{"compound": "La3Ir2", "space_group": "R-3", "system": "DFT-r2SCAN optimised crystal structure", "method": "r2SCAN", "remark": "the structure isn't fully relaxed", "mean Fermi velocity [×10⁵ m/s]": 2.76}
{"compound": "Sr3Al2Ge2", "space_group": "Immm", "system": "structure optimized with r2SCAN, axes chosen so that c > b > a", "method": "r2SCAN+SOC", "mean Fermi velocity [×10⁵ m/s]": 4.90}
{"compound": "Lu3Ni2Ge3", "space_group": "Cmcm", "system": "r2SCAN structure, axes a < b < c", "method": "r2SCAN", "mean Fermi velocity [×10⁵ m/s]": 4.52}
{"compound": "cubic Laves phase NaPt2", "system": "DFT-r2SCAN optimised crystal structure", "method": "r2SCAN+SOC", "mean Fermi velocity [×10⁵ m/s]": 6.58}